With r²SCAN, we obtain for BaMgIn2Ga2 [P-3m1] a mean Bader charge (Ba) of 1.20 e, a mean Bader charge (Mg) of 1.42 e, a mean Bader charge (In) of -0.58 e and a mean Bader charge (Ga) of -0.73 e.

Calculations on Ba8AgAu5 [I-4] with r²SCAN yield a mean Bader charge (Ba) of 1.14 e, a mean Bader charge (Ag) of -1.35 e and a mean Bader charge (Au) of -1.55 e.

Calculations on Sc2HfRu3Si3 [Amm2] with r²SCAN yield a mean Bader charge (Sc) of 1.57 e, a mean Bader charge (Hf) of 1.67 e, a mean Bader charge (Ru) of -0.98 e and a mean Bader charge (Si) of -0.62 e.

With r²SCAN+U, we obtain for NiMn3Cm4O12 [P-1] a mean Bader charge (Ni) of 1.33 e, a mean Bader charge (Mn) of 1.86 e, a mean Bader charge (Cm) of 2.13 e and a mean Bader charge (O) of -1.28 e.

Calculations on CsCe(CO3)2 [C2/c] with r²SCAN+U yield a mean Bader charge (Cs) of 0.90 e, a mean Bader charge (Ce) of 2.30 e, a mean Bader charge (C) of 2.35 e and a mean Bader charge (O) of -1.32 e.

With r²SCAN, we obtain for Gd2Co7B3 [P6/mmm] a mean Bader charge (Gd) of 1.45 e, a mean Bader charge (Co) of -0.20 e and a mean Bader charge (B) of -0.50 e.

Calculations on AcOCl [P4/nmm] with r²SCAN yield a mean Bader charge (Ac) of 2.26 e, a mean Bader charge (O) of -1.44 e and a mean Bader charge (Cl) of -0.82 e.

Calculations on Mg6In5Sn [Cmmm] with r²SCAN yield a mean Bader charge (Mg) of 1.43 e, a mean Bader charge (In) of -1.38 e and a mean Bader charge (Sn) of -1.63 e.

Calculations on Zr2Be2Cd [Cmmm] with r²SCAN yield a mean Bader charge (Zr) of 1.24 e and a mean Bader charge (Cd) of -1.23 e.

With r²SCAN, we obtain for Y12Co6Sb [Im-3] a mean Bader charge (Co) of -1.89 e and a mean Bader charge (Sb) of -2.13 e.

Calculations on Ba8RhPt3 [R-3m] with r²SCAN+rVV10 yield a mean Bader charge (Ba) of 0.87 e, a mean Bader charge (Rh) of -1.80 e and a mean Bader charge (Pt) of -1.72 e.

Calculations on Ca4Cu2Al3 [C2/m] with r²SCAN yield a mean Bader charge (Ca) of 1.22 e, a mean Bader charge (Cu) of -1.86 e and a mean Bader charge (Al) of -0.39 e.

Calculations on Mg3MoO6 [R-3] with r²SCAN yield a mean Bader charge (Mg) of 1.77 e, a mean Bader charge (Mo) of 2.92 e and a mean Bader charge (O) of -1.37 e.

Calculations on Zr3Co2Si7 [P2/m] with r²SCAN yield a mean Bader charge (Zr) of 1.56 e, a mean Bader charge (Co) of -1.44 e and a mean Bader charge (Si) of -0.26 e.

Calculations on SrPtZn2Ge [Imm2] with r²SCAN yield a mean Bader charge (Sr) of 1.41 e, a mean Bader charge (Pt) of -1.12 e, a mean Bader charge (Zn) of 0.03 e and a mean Bader charge (Ge) of -0.36 e.

Calculations on Sr2Cu4AlSi3 [P-4m2] with r²SCAN yield a mean Bader charge (Sr) of 1.34 e, a mean Bader charge (Cu) of -0.64 e, a mean Bader charge (Al) of 1.28 e and a mean Bader charge (Si) of -0.46 e.